Simulation summary

Within DFT-LDA, the (10$\bar{1}$1) face of Au$_{6}$Cu$_{7}$ intermetallic in #166 (12.6 Å film) is found to have a work function of 5.04 eV.

The (001) face of V$_{3}$Cu$_{2}$ intermetallic in #139 (20.6 Å film) was studied in r²SCAN, where its work function equals 4.57 eV.

A (001) film of ZrWSi (about 8 Å thick (on the ordered crystal's own axes)) was studied in DFT-LDA, where its work function equals 4.39 eV.

Within HISS, the (001) surface of V10Mn in C2/m (9.7 Å film) is found to have a work function of 3.89 eV.

The (11$\bar{2}$0) face of magnesium tin cobalt fluoride (MgSnCoF$_{6}$) in #149 (10.6 Å film) was studied in GGA-PBEsol, where its work function equals 5.02 eV.

Within vdW-DF3-opt2, the (10$\bar{1}$0) face of LaPdPb intermetallic in #189 (6.7 Å film) is found to have a work function of 3.24 eV.

Within r²SCAN, the (11$\bar{2}$0) face of Au$_{3}$Ag intermetallic in #187 (8.6 Å film) is found to have a work function of 4.72 eV.

Within r2SCAN+SOC, a free-standing 2D crystal of LaTe$_{2}$S (remark: doubtful) is found to have a work function of 4.88 eV.